Computed values

Formula; Space group; System; Theory; Result
Ta3Pt4Cu; No. 47; -; r2SCAN; lowest ω_opt(Γ) (< 0 if imaginary) 52.05 cm-1
GaAl2P2Sb; I-4m2; -; PET-MAD-S 1.6 (machine-learned potential); lowest ω_opt(Γ) (< 0 if imaginary) 79.63 cm-1
TiNi2; No. 63; +2% axial strain along [010] at fixed cross-section; SevenNet-0 (machine-learned potential); lowest ω_opt(Γ) (< 0 if imaginary) 118.5 cm-1
Ru4NiPd3P4; No. 215; -; SevenNet-0 (machine-learned potential); lowest ω_opt(Γ) (< 0 if imaginary) 52.08 cm-1
zinc blende SiGe; No. 216; biaxially strained by -1.2% in the (110) plane; r2SCAN; "lowest ω_opt(Γ) (< 0 if imaginary) 419.6 cm-1; orientation-averaged phonon thermal conductivity at 300 K 135.0 W/mK; mean phonon thermal conductivity κ_ph at 300 K, excluding phonon-isotope scattering 200.0 W/mK"
La2NiSi; No. 160; -; PBEsol; "lowest ω_opt(Γ) (< 0 if imaginary) 109.0 cm-1; ρ_ph(300 K) in the ab plane 91.11 uOhm cm; c-axis ρ_e-ph at 300 K 91.64 uOhm cm; EPC constant λ 0.557; electron mean free path at 300 K 2.650 nm"
LiTaIrAl; No. 216; at p = 8 GPa; r2SCAN; "lowest ω_opt(Γ) (< 0 if imaginary) 186.0 cm-1; mean high-frequency relative permittivity 18.39; direction-averaged n(0) 4.289; refractive index difference n_e − n_o 0.000"
HfPt4; No. 87; lattice fixed to that of VPt4; r2SCAN; lowest ω_opt(Γ) (< 0 if imaginary) 120.2 cm-1
HfZn2Si; P4/mmm; -; HSE06; lowest ω_opt(Γ) (< 0 if imaginary) 116.4 cm-1
SrCaAuP; No. 216; -; MACE-MPA-0 (machine-learned potential); lowest ω_opt(Γ) (< 0 if imaginary) 84.13 cm-1
BaTiF6; No. 67; -; r²SCAN+D3(BJ); "lowest ω_opt(Γ) (< 0 if imaginary) -73.22 cm-1; mean high-frequency relative permittivity 2.776; direction-averaged n(0) 1.666"
Cr2InB2; No. 65; +4.5% axial strain along [010] at fixed cross-section; SevenNet-l3i5 (machine-learned potential); lowest ω_opt(Γ) (< 0 if imaginary) 55.33 cm-1